r2SCAN+U gives rhombohedral MgMn2F6 [R-3, no. 148] a m_e* (DOS) of 0.37 mₑ, a N_c at 300 K of 5.6e+18 cm^-3, an energy of the next same-spin conduction band above the lowest conduction band of 4.70 eV, an opposite-spin CB edge relative to the overall CB minimum of 0.81 eV, a m_h* of 29 mₑ and a valence band DOS mass of 20 mₑ.

r2SCAN+rVV10 predicts that orthorhombic Sr3PbSe4 [Pmmm, no. 47] has a m_e* (DOS) of 1.1 mₑ, a N_c at 300 K of 2.7e+19 cm^-3, an energy distance from the lowest conduction band to the next of 0.63 eV, a m_h* of 0.49 mₑ, a valence band DOS mass of 0.68 mₑ and an effective density of states in the valence band at 300 K of 1.4e+19 cm^-3.

r2SCAN gives orthorhombic BiIn2SbO8 [Cmmm, no. 65] a m_e* (DOS) of 0.17 mₑ, a N_c at 300 K of 1.8e+18 cm^-3, an energy distance from the lowest conduction band to the next of 4.02 eV, a m_h* of 1.8 mₑ, a valence band DOS mass of 1.8 mₑ and an effective density of states in the valence band at 300 K of 5.9e+19 cm^-3.

r2SCAN+rVV10 predicts that monoclinic GeH3SCl3 [Cm, no. 8] has a m_e* (DOS) of 1.4 mₑ, a N_c at 300 K of 4.3e+19 cm^-3, an energy distance from the lowest conduction band to the next of 0.00 eV, a m_h* of 0.31 mₑ, a valence band DOS mass of 0.30 mₑ and an effective density of states in the valence band at 300 K of 4.2e+18 cm^-3.